Simulation summary

[r²SCAN with independent particles and r²SCANh's gap, where absorption reaches 1 per μm] Zn16ReP7N24 [Pm], gap: own, wavelength: 589, thickness: 500 (remark: by direct transitions alone, 1.34 eV above the indirect gap): absorption onset (α = 1 μm⁻¹) = 2.91 eV
[r²SCAN+U with independent particles and HSE06's gap, where absorption reaches 1 per μm] lithium nickel vanadate [P4122], gap: HSE06, wavelength: 589, thickness: 500 (remark: by direct transitions alone, 0.10 eV above the indirect gap): absorption onset (α = 1 μm⁻¹) = 3.91 eV
[r²SCAN with independent particles and HSE06's gap, where absorption reaches 1 per μm] gallium monotelluride [R3m], gap: HSE06, wavelength: 589, thickness: 500 (remark: by direct transitions alone, 0.79 eV above the indirect gap): absorption onset (α = 1 μm⁻¹) = 2.07 eV
[r²SCAN+rVV10 with independent particles and HSE06's gap, where absorption reaches 1 per μm] Rb2VSe3 [C2/m], gap: HSE06, wavelength: 589, thickness: 500 (remark: by direct transitions alone, 0.16 eV above the indirect gap): absorption onset (α = 1 μm⁻¹) = 2.40 eV
[r²SCAN with independent particles and HSE06's gap, where absorption reaches 1 per μm] wadsleyite (Mg2SiO4) [Imma], gap: HSE06, wavelength: 589, thickness: 500: absorption onset (α = 1 μm⁻¹) = 6.82 eV
[r²SCAN with independent particles and HSE06's gap, where absorption reaches 1 per μm] Zn4TiGe2SiN8 [P2], gap: HSE06, wavelength: 589, thickness: 500 (remark: by direct transitions alone, 0.30 eV above the indirect gap): absorption onset (α = 1 μm⁻¹) = 4.09 eV
[r²SCAN with independent particles and HSE06's gap, where absorption reaches 1 per μm] CaGe2O5 [Pbam], gap: HSE06, wavelength: 589, thickness: 500: absorption onset (α = 1 μm⁻¹) = 5.07 eV